Computed values

Ge(100)-(2×1) with every dimer capped by one OH and one H, the OH groups aligned on one side of the row, surface Ge atom (bonded to 3 Ge, and to O of the adsorbate; 2.8 Å below the adsorbate-free surface's top heavy atom) beside reacted O3 (split into O (on Ge) and O2 (on Ge)), θ = 0.78 nm⁻² / r2SCAN ΔSCF on r2SCAN+rVV10 geometries (remark: a 3p hole stands in for the 3d one; other products may be lower) / core-level Ge 3d5/2 binding energy (from the vacuum level of the adsorbate-free surface, calibrated to one measured line) 34.33 eV / core-level Ge 3d5/2 binding-energy shift (relative to the substrate's own line) 0.49 eV / initial-state part of the Ge 3d5/2 shift (relative to the substrate's own line) 0.27 eV / final-state (screening) part of the Ge 3d5/2 shift (relative to the substrate's own line) 0.22 eV